Formula & Space group & Case & Theory & Remark & Result \\
\hline
orthorhombic ZrO$_2$ (zirconia) & Pca2$_1$ & Zn on the Zr site (Zn$_{Zr}$), at the chemical-potential limit giving the lowest formation energy, Δμ(Zn) = -2.18 eV, Δμ(Zr) = -8.99 eV (elemental references) & r²SCAN with HSE06 band edges & not checked against measurements & E$_f$(q = +2, E$_F$ = E$_{VBM}$) 1.53 eV; E$_f$(q = +1, E$_F$ = E$_{VBM}$) 2.59 eV; E$_f$(q = 0, E$_F$ = E$_{VBM}$) 3.42 eV; E$_f$(q = -2, E$_F$ = E$_{VBM}$) 6.00 eV; defect formation energy at mid-gap 0.50 eV \\
monoclinic ScAl$_7$N$_8$ & Cm & K on the Al site (K$_{Al}$), ordered alloy, 2a site coordinated by 4 N at an average distance of 1.91 Å, under the growth conditions most favorable for this defect, Δμ_K = 0 eV and Δμ_Al = -2.23 eV relative to the elemental phases & r²SCAN with HSE06 band edges & a lower state may be missing; the host itself is unstable; the chemical potentials are unsure; not converged with the cell's size; not checked against measurements & E$_f$(q = -2, E$_F$ = E$_{VBM}$) 10.31 eV; defect formation energy at mid-gap 4.97 eV \\
tetragonal ZrSiO$_4$ (zirconium silicate) & I4$_1$/amd & W interstitial (W$_{i}$), optimal growth conditions for doping, W at 0 eV on a chemical-potential scale where the pure element is 0 & r²SCAN with HSE06 band edges & a lower state may be missing; an unsure finite-size correction; not checked against measurements & E$_f$(q = +4, E$_F$ = E$_{VBM}$) -6.07 eV \\
cubic GaAl$_3$P$_4$ & P$\bar{4}$3m & Ru on the Ga site (Ru$_{Ga}$), atomically ordered alloy, growth limit most favourable to defect formation, ruthenium and gallium chemical potentials of -0.7 and -0.37 eV, respectively, measured from the elements & r²SCAN with HSE06 band edges & not checked against measurements & E$_f$(q = +2, E$_F$ = E$_{VBM}$) 1.85 eV; E$_f$(q = +1, E$_F$ = E$_{VBM}$) 1.51 eV; E$_f$(q = 0, E$_F$ = E$_{VBM}$) 2.64 eV; E$_f$(q = -1, E$_F$ = E$_{VBM}$) 4.45 eV; E$_f$(q = -2, E$_F$ = E$_{VBM}$) 6.69 eV; defect formation energy at mid-gap 2.64 eV \\
HfZrO$_4$ (HZO) & P2$_1$ & Pt on the Hf site (Pt$_{Hf}$), ordered alloy, chemical potentials referenced to the elemental phases & HSE06 & a hybrid suits this metal reservoir poorly; not checked against measurements & E$_f$(q = -2, E$_F$ = E$_{VBM}$) 16.50 eV; E$_f$(q = -4, E$_F$ = E$_{VBM}$) 24.72 eV \\
Ge4SeS3 & P-1 & interstitial Na, an ordered alloy, in the growth that favours it most, with chemical potentials relative to the elements of -2.17 eV for Na & r²SCAN+rVV10 with HSE06 band edges & a lower state may be missing; not checked against measurements & E$_f$(q = +1, E$_F$ = E$_{VBM}$) 1.36 eV; defect formation energy at mid-gap 2.17 eV \\
cubic strontium titanate & Pm$\bar{3}$m & Re on the Ti site (Re$_{Ti}$), at the chemical-potential limit giving the lowest formation energy, Δμ(Re) = 0 eV, Δμ(Ti) = -5.42 eV (elemental references) & r²SCAN with HSE06 band edges & not checked against measurements & E$_f$(q = +3, E$_F$ = E$_{VBM}$) -7.08 eV; E$_f$(q = +2, E$_F$ = E$_{VBM}$) -5.00 eV; E$_f$(q = +1, E$_F$ = E$_{VBM}$) -2.75 eV; E$_f$(q = 0, E$_F$ = E$_{VBM}$) -0.35 eV; E$_f$(q = -1, E$_F$ = E$_{VBM}$) 3.12 eV; E$_f$(q = -3, E$_F$ = E$_{VBM}$) 9.18 eV \\
rhombohedral antimony telluride & R$\bar{3}$m & Nb on the Sb site (Nb$_{Sb}$), at the chemical-potential limit giving the lowest formation energy, Δμ(Nb) = -1.31 eV, Δμ(Sb) = -0.07 eV (elemental references) & r²SCAN+rVV10 with HSE06 band edges & an unsure finite-size correction; not checked against measurements & E$_f$(q = +2, E$_F$ = E$_{VBM}$) 0.73 eV; E$_f$(q = +1, E$_F$ = E$_{VBM}$) 0.84 eV; E$_f$(q = 0, E$_F$ = E$_{VBM}$) 1.01 eV; defect formation energy at mid-gap 1.01 eV \\
cubic Mg$_3$CdTe$_4$ & P$\bar{4}$3m & Er on the Cd site (Er$_{Cd}$), ordered alloy, Δμ_Er = 0 eV and Δμ_Cd = 0 eV relative to the elemental phases & r²SCAN+rVV10 with HSE06 band edges + a hydrogenic model with r²SCAN's band mass & the guest's 4f shell is frozen; not checked against measurements & E$_f$(q = 0, E$_F$ = E$_{VBM}$) -0.23 eV \\
MgZnSe2 & P-4m2 & Sc on Zn's site, an ordered alloy, in the growth that favours it most, with chemical potentials relative to the elements of -2.46 eV for Sc and 0 eV for Zn & r²SCAN+rVV10 with HSE06 band edges & not checked against measurements & E$_f$(q = +1, E$_F$ = E$_{VBM}$) -0.98 eV; E$_f$(q = -1, E$_F$ = E$_{VBM}$) 4.79 eV; defect formation energy at mid-gap 0.50 eV \\
cubic InAl$_3$As$_4$ & P$\bar{4}$3m & Pt interstitial (Pt$_{i}$), chemically ordered alloy, growth conditions giving the lowest formation energy, Δμ(Pt) = -1.24 eV with respect to elemental Pt & r²SCAN with HSE06 band edges & a lower state may be missing; the defect may not keep this charge in a larger cell; an unsure finite-size correction; not checked against measurements & E$_f$(q = +3, E$_F$ = E$_{VBM}$) 2.85 eV \\
cubic MgZn$_7$Se$_8$ & F$\bar{4}$3m & Co on the Zn site (Co$_{Zn}$), ordered alloy, 4b site with 4 Se nearest neighbors at an average distance of 2.47 Å, under the growth conditions most favorable for the defect, Δμ_Co = -0.13 eV and Δμ_Zn = -1.18 eV relative to the elemental phases & r²SCAN with HSE06 band edges & the defect may not keep this charge in a larger cell; not checked against measurements & E$_f$(q = +1, E$_F$ = E$_{VBM}$) 0.21 eV \\
cubic Al$_4$Sb$_3$As & P$\bar{4}$3m & P interstitial (P$_{i}$), ordered alloy, chemical potentials referenced to the elemental phases & HSE06 & a lower state may be missing; the guest may have taken a host atom's site; not checked against measurements & E$_f$(q = +3, E$_F$ = E$_{VBM}$) 1.33 eV \\
zeta-niobium pentoxide & - & Ir on the Nb site (Ir$_{Nb}$), at the chemical-potential limit giving the lowest formation energy, Δμ(Ir) = -0.66 eV, Δμ(Nb) = -7.36 eV (elemental references) & r²SCAN with HSE06 band edges & not checked against measurements & E$_f$(q = +4, E$_F$ = E$_{VBM}$) -3.36 eV; E$_f$(q = +3, E$_F$ = E$_{VBM}$) -2.64 eV; E$_f$(q = +2, E$_F$ = E$_{VBM}$) -1.63 eV; E$_f$(q = +1, E$_F$ = E$_{VBM}$) -0.45 eV; E$_f$(q = 0, E$_F$ = E$_{VBM}$) 1.48 eV; E$_f$(q = -1, E$_F$ = E$_{VBM}$) 3.84 eV \\
rhombohedral lanthanum aluminate & - & Nb on the Al site (Nb$_{Al}$), at the chemical-potential limit giving the lowest formation energy, Δμ(Nb) = 0 eV, Δμ(Al) = -1.91 eV (elemental references) & r²SCAN with HSE06 band edges & not checked against measurements & E$_f$(q = +2, E$_F$ = E$_{VBM}$) -6.28 eV; E$_f$(q = +1, E$_F$ = E$_{VBM}$) -2.26 eV; E$_f$(q = 0, E$_F$ = E$_{VBM}$) 2.25 eV; E$_f$(q = -1, E$_F$ = E$_{VBM}$) 7.19 eV; defect formation energy at mid-gap -0.96 eV \\
monoclinic Al$_7$BN$_8$ & Cm & Ta interstitial (Ta$_{i}$), chemically ordered alloy, growth conditions giving the lowest formation energy, Δμ(Ta) = -0.86 eV with respect to elemental Ta & r²SCAN with HSE06 band edges & a lower state may be missing; the host itself is unstable; the chemical potentials are unsure; an unsure finite-size correction; not checked against measurements & E$_f$(q = +4, E$_F$ = E$_{VBM}$) -3.97 eV \\
triclinic Ge$_4$Se$_3$S & P$\bar{1}$ & Sn on the S site (Sn$_{S}$), atomically ordered alloy, growth limit most favourable to defect formation, tin and sulfur chemical potentials of -0.47 and -0.6 eV, respectively, measured from the elements & r²SCAN+rVV10 with HSE06 band edges & not checked against measurements & E$_f$(q = +4, E$_F$ = E$_{VBM}$) 1.38 eV; E$_f$(q = +3, E$_F$ = E$_{VBM}$) 1.54 eV; E$_f$(q = +2, E$_F$ = E$_{VBM}$) 1.65 eV; E$_f$(q = +1, E$_F$ = E$_{VBM}$) 2.07 eV; E$_f$(q = 0, E$_F$ = E$_{VBM}$) 2.23 eV \\
orthorhombic lead zirconate & - & Na interstitial (Na$_{i}$), optimal growth conditions for doping, Na at -1.56 eV on a chemical-potential scale where the pure element is 0 & r²SCAN with HSE06 band edges & a lower state may be missing; not checked against measurements & E$_f$(q = +1, E$_F$ = E$_{VBM}$) -0.35 eV; defect formation energy at mid-gap 1.57 eV \\
tetragonal lead titanate & P4mm & Ag on the Pb site (Ag$_{Pb}$), at the chemical-potential limit giving the lowest formation energy, Δμ(Ag) = 0 eV, Δμ(Pb) = -1.59 eV (elemental references) & r²SCAN with HSE06 band edges & not checked against measurements & E$_f$(q = +1, E$_F$ = E$_{VBM}$) 1.38 eV; E$_f$(q = -1, E$_F$ = E$_{VBM}$) 2.00 eV; defect formation energy at mid-gap 0.48 eV \\
cubic Sc2O3 & Ia-3 & interstitial Au, with the pure elements as reservoirs & HSE06 & a lower state may be missing; not checked against measurements & E$_f$(q = -1, E$_F$ = E$_{VBM}$) 10.75 eV \\
rhombohedral bismuth selenide & - & Mn on the Bi site (Mn$_{Bi}$), at the chemical-potential limit giving the lowest formation energy, Δμ(Mn) = -1.79 eV, Δμ(Bi) = -0.8 eV (elemental references) & r²SCAN+rVV10 with HSE06 band edges & not checked against measurements & E$_f$(q = +1, E$_F$ = E$_{VBM}$) 0.72 eV; E$_f$(q = 0, E$_F$ = E$_{VBM}$) 0.74 eV; E$_f$(q = -1, E$_F$ = E$_{VBM}$) 0.84 eV; defect formation energy at mid-gap 0.44 eV \\
monoclinic WO$_3$ (tungsten trioxide) & P2$_1$/c & Rh on the W site (Rh$_{W}$), at the chemical-potential limit giving the lowest formation energy, Δμ(Rh) = -0.69 eV, Δμ(W) = -5.96 eV (elemental references) & r²SCAN with HSE06 band edges & not checked against measurements & E$_f$(q = -3, E$_F$ = E$_{VBM}$) 8.61 eV; defect formation energy at mid-gap 3.24 eV \\
rhombohedral BaTiO3 & R3m & Rh on Ti's site, with the pure elements as reservoirs & HSE06 & a hybrid suits this metal reservoir poorly; not checked against measurements & E$_f$(q = -2, E$_F$ = E$_{VBM}$) 12.67 eV; E$_f$(q = -3, E$_F$ = E$_{VBM}$) 16.22 eV \\
Si2CN4 & Aea2 & interstitial Ta, with chemical potentials relative to the elements of -3.38 eV for Ta & r²SCAN with HSE06 band edges & a lower state may be missing; the host itself is unstable; the chemical potentials are unsure; an unsure finite-size correction; not checked against measurements & E$_f$(q = +4, E$_F$ = E$_{VBM}$) 1.19 eV; E$_f$(q = +3, E$_F$ = E$_{VBM}$) 1.22 eV; E$_f$(q = +2, E$_F$ = E$_{VBM}$) 1.73 eV; E$_f$(q = -3, E$_F$ = E$_{VBM}$) 18.99 eV; E$_f$(q = -4, E$_F$ = E$_{VBM}$) 25.10 eV \\